Computed values

r2SCAN+rVV10 run on Au2 Si1 Te4 (space group I-42m) finished: electronic density of states at the Fermi level N(E_F) = 0.54 per eV per atom
HSE06 run on BiMnSnO6 (space group Pc) finished: max. abs. magnetic moment per Mn atom (within atomic spheres) = 3.35 μB